First-principles data

formula, symmetry, case, method, remark, result
TaN, "P-6m2, hexagonal", "Ge diffusion by exchange with a vacancy, substitutional on the N site, paired with V_N", r²SCAN, -, Bader charge of Ge (in the lowest state) -1.05 e; magnetic moment of Ge (in the lowest state) 0 μB; relaxation volume (in the lowest state) 13.6 Å³; shortest Ge-Ta distance (in the lowest state) 2.35 Å; shortest Ge-N distance (in the lowest state) 2.94 Å
BN, "F-43m, cubic", "Mn at the B position, charge +1, spin 1/2, about D2d symmetry, nucleus: B with 4 N at 1.54 to 1.57 Å, 2.62 Å from the atom with the most spin, mean of 8 alike", HSE06, in a test radical the isotropic part was over 25% off the all-electron value, principal ¹¹B hyperfine value (smallest in size) 1.81 MHz; principal ¹¹B hyperfine value (middle in size) 2.15 MHz; principal ¹¹B hyperfine value (largest in size) 6.59 MHz; core-polarization part of the isotropic ¹¹B hyperfine coupling -0.29 MHz
reaction Ir(hfac)(CO)2* + O* → Ir(CF3C(O)CC(CF3)O)(CO)2* + OH* on Ir(211) precovered with 5.5 O per nm², -, "1.82 nm² cell, hfac: hexafluoroacetylacetonate", optB88-vdW//rev-vdW-DF2, "the same calculation in rev-vdW-DF2 missed its lab check on clean surfaces' barriers; the layer rearranges into a higher form than its reference, and a lower one may exist; the search may have missed a lower arrangement of the layer", activation barrier from the separately adsorbed reactants 0.87 eV
clean (110) surface of molybdenum, -, "Si atom (bonded to 3 O and C) of intact adsorbed SiPh(OMe)3, at a coverage of 0.65/nm²", RPBE ΔSCF on r²SCAN+rVV10 geometries, not checked against measurements, "core-level Si 2p3/2 binding-energy shift (relative to Si bonded to 3 O and C in gaseous SiPh(OMe)3, after adding the adsorbate-free surface's work function) -0.11 eV"
anatase TiO₂ (I41/amd) doped with H on 0.781% of the O sites (4.6×10²⁰ cm⁻³), -, "neutral dopants on a regular lattice, r2SCAN cell of the dopant-free crystal, SOC off", LAK on r²SCAN geometries, the same calculation in HSE06 missed its lab check, computed change in the band gap (undoped host with as many electrons in jellium) 0.021 eV; optical effective mass (undoped host with as many electrons in jellium) 0.802 m_e; unscreened plasma energy (undoped host with as many electrons in jellium) 0.886 eV
hexagonal GaN (P63mc) with Ti substituting for 2.78% of the Ga atoms (1.2×10²¹ cm⁻³), -, "periodic array of neutral dopants, undoped r2SCAN lattice, site symmetry m, no SOC", TASK on r²SCAN geometries, "not checked against measurements; another form is close in energy, and other methods may prefer it; dopant states pin the Fermi level, so the carrier count is an estimate", mean energy of the minority-spin Ti d level in the conduction band (above the valence band edge) 5.26 eV; bottom of the minority-spin Ti d level in the conduction band (above the valence band edge) 4.68 eV; top of the minority-spin Ti d level in the conduction band (above the valence band edge) 5.82 eV; filling of the minority-spin Ti d level in the conduction band 0.0 %; share on Ti of the minority-spin Ti d level in the conduction band 57 %
4H-SiC, -, "vanadium at the Si position paired with interstitial H, h configuration on the Si sublattice, M(q = 0) = 2 μ_B, M(q = -1) = 1 μ_B, with the q = 0 state metastable", HISS, -, mass-weighted displacement ΔQ between the charge states (0/-1) 3.04 amu^½ Å; largest displacement of an atom between the charge states (0/-1) 1.54 Å
amorphous InGaO_x (In/Ga = 1/5), -, "O atom (neighbours Ga at 1.80 Å (which has 6 O), Ga at 1.82 Å (4 O)), sample 5, generated by quenching, no defect introduced", LAK ΔSCF on r²SCAN geometries, not checked against measurements; a learned potential made the glass, core-level O 1s binding-energy shift (relative to its element's mean in the defect-free film) -0.69 eV